DFT results

compound	space group	case	theory	remark	result
AgI	P63mc	neutral vacant I site (site 2 of 2), 32-atom cell	rVV10	doubtful: the moment doesn't fit the electron count, so bands are partly filled on this k-mesh	total spin moment per cell 0.553 Bohr magnetons; maximum local spin moment 0.056 Bohr magnetons
K2Li2RhO4	C2/m	Se substituting for O (3-fold site), 1 in 16	r²SCAN+D3(BJ)	-	total spin moment per cell 4 Bohr magnetons; maximum local spin moment 0.603 Bohr magnetons
SnGe3O8	C2	Al-on-Ge substitution (site 2 of 2), 1 in 6	r2SCAN	-	total spin moment per cell 1 Bohr magnetons; maximum local spin moment 0.222 Bohr magnetons
NiNa2KO2	I4/mmm	Fe-on-Ni substitution, 1 in 5	r2SCAN	-	total spin moment per cell 7 Bohr magnetons
LiNbO3-type ZnGeO3	R3c	Re-on-Ge substitution, 1 in 8	r2SCAN	-	total spin moment per cell 3 Bohr magnetons
Pb2SeTe	I41/amd	neutral vacant Pb site, 32-atom cell	r2SCAN	doubtful: the moment doesn't fit the electron count, so bands are partly filled on this k-mesh	total spin moment per cell 0.774 Bohr magnetons; maximum local spin moment 0.153 Bohr magnetons
Ni3In	P63/mmc	As substituting for In, 1 in 6	r2SCAN	doubtful	total spin moment per cell 4.559 Bohr magnetons
HgCa2Br6	C2/m	neutral vacant Ca site, 27-atom cell	r²SCAN+D4	-	total spin moment per cell 2 Bohr magnetons; maximum local spin moment 0.337 Bohr magnetons
Fe3RuSr4O12	P4/mmm	neutral vacant O site (site 4 of 4), 40-atom cell	r2SCAN	doubtful	total spin moment per cell 30.36 Bohr magnetons
TiSe2O6	R3	Bi substituting for Ti, 1 in 4	optB86b-vdW	doubtful	total spin moment per cell 0.411 Bohr magnetons; maximum local spin moment 0.051 Bohr magnetons
ScOF	Fddd	Mg-on-Sc substitution, 1 in 8	r2SCAN	-	total spin moment per cell 1 Bohr magnetons; maximum local spin moment 0.199 Bohr magnetons
CuV2F12	-	O substituting for F (site 6 of 6) in a sheet, 8.33% O	TASK	-	total spin moment per cell 2 Bohr magnetons; maximum local spin moment 1.105 Bohr magnetons
CdCu2GeS3Te	Cm	Mn-on-Cu substitution, 1 in 8	LDA	doubtful: the moment doesn't fit the electron count, so bands are partly filled on this k-mesh	total spin moment per cell 4.211 Bohr magnetons; maximum local spin moment 3.983 Bohr magnetons
Bi2Ge3O9	P63/m	Zn-on-Bi substitution, 1 in 4	LDA	doubtful: the moment doesn't fit the electron count, so bands are partly filled on this k-mesh	total spin moment per cell 0.694 Bohr magnetons; maximum local spin moment 0.090 Bohr magnetons
Zn5Cd2Te7	R3m	Tl-on-Cd substitution (site 1 of 2), 1 in 6	r²SCAN+rVV10	doubtful	total spin moment per cell 0.334 Bohr magnetons; maximum local spin moment 0.059 Bohr magnetons
MnLa4OSe6	P63mc	Sb-on-Se substitution (5-fold site), 1 in 12	MS-PBEl	-	total spin moment per cell 9 Bohr magnetons; maximum local spin moment 4.276 Bohr magnetons